Within GGA-PBEsol, In2Sc2AlN5 (space group R3m) is found to have a mean electron effective mass of 0.40 electron masses. MgTaIr2 (space group Pmmm) was studied in r²SCAN (remark: without LO-TO splitting), where its highest zone-center phonon frequency equals 354 cm⁻¹. Within LDA, CdHg2ZnTe2S2 (space group Amm2) is found to have a highest zone-centre vibration of the computed cell of 267.8 cm⁻¹. Cd4Zn2Se2Te3S (space group P1) ((100) biaxial strain, ε∥ = +2%, ε⊥ = 0) was studied in GGA-PBEsol, where its lowest optical phonon at the zone centre (negative if imaginary) equals 36.43 cm⁻¹. Ti2SSeTe2 (space group P3m1) (using the Hf2SSeTe2 cell parameters) was studied in rVV10, where its density of states within about 0.4 eV of the Fermi level equals 0.738 states/eV per atom. SiO2 (silica) (space group I-42d) was studied in GGA-PBEsol, where its static dielectric constant equals 3.9. As measured, SiO2 (amorphous, vitreous silica) has a static permittivity of 3.8 (293 K). Within r²SCAN, AuAl (space group Pm-3m) (on the lattice of PdAl) is found to have a mean distance to the nearest neighbour of 2.642 Å and a mean distance from the Au site to its 8 nearest neighbours of 2.642 Å. Within r²SCAN, ScCuOTe (space group P4/nmm) is found to have an elastic constant C33 of 139.9 GPa, an elastic constant C44 of 19.44 GPa, a Poisson's ratio (Hill average) of 0.325, a longitudinal speed of sound in a polycrystal of 4.689 km/s, a transverse speed of sound in a polycrystal of 2.386 km/s and an elastic Debye temperature of 310.3 K. 2H-molybdenum ditelluride was studied in LDA, where its lowest optical phonon at the zone centre (negative if imaginary) equals 28.67 cm⁻¹. Within PET-OMat-S (machine-learned potential), ZnAl2GeN4 (space group I-42m) is found to have a formation energy of -0.85 eV per atom. BaMg2P2O8 (space group P-3) was studied in r²SCAN, where its formation energy equals -3.00 eV per atom. CaHg2Cd2S5 (space group Imm2) was studied in r2SCAN-L, where its calculated band gap equals 0.84 eV. Within OFR2, Ta3NbCo4Ge4 (space group P-43m) is found to have a volume of 15.0 Å³ per atom. Ba2Cd3AuGe4 (space group C222) was studied in LDA, where its formation energy equals -0.46 eV per atom. Nb6VAl (space group Cmmm) was studied in GGA-PBEsol, where its lowest optical phonon at the zone centre (negative if imaginary) equals 99.73 cm⁻¹, its electron-phonon coupling constant λ equals 0.872 and its electrons' mean free path at 300 K equals 2.125 nm. Ca3Sn2PbTe6 (space group C2/m) was studied in GGA-PBEsol, where its lowest optical phonon at the zone centre (negative if imaginary) equals 29.02 cm⁻¹. Within HSE, VTiB2 (space group Amm2) (at 10 GPa) is found to have a volume of 9.2 Å³ per atom. Rb2ZrCl2Br4 (space group C2/m) was studied in LDA, where its calculated smallest direct gap equals 2.769 eV. Within r2SCANh, Sr2AuP (space group R3m) is found to have a calculated band gap of 1.01 eV. Within MACE-MPA-0 (machine-learned potential), CdIr2Sn2 (space group P-3m1) is found to have a shear modulus (Hill average) of 41.43 GPa, a Young's modulus (Hill average) of 110.8 GPa, an elastic constant C11 of 153.2 GPa, an elastic constant C12 of 79.65 GPa, an elastic constant C13 of 87.10 GPa and an elastic constant C33 of 230.7 GPa. PtCoO2 (space group R-3m) (applied [0001]–[11-20] shear of +0.75%) was studied in r²SCAN, where its electron-phonon coupling constant λ equals 0.065 and its electrons' mean free path at 300 K equals 66.49 nm. Within LDA, FePdAl2 (space group P4/mmm) is found to have a volume of 12.4 Å³ per atom. ReVB2 (space group Amm2) was studied in PET-OMat-S (machine-learned potential), where its volume equals 9.6 Å³ per atom. CdIn2GeSbAs3 (space group Cm) (+0.75% strain applied along the [010] axis) was studied in r²SCAN (remark: doubtful: differences from other cells or methods may come from unequal k-meshes, smearings or other settings), where its lowest optical phonon at the zone centre (negative if imaginary) equals 45.45 cm⁻¹.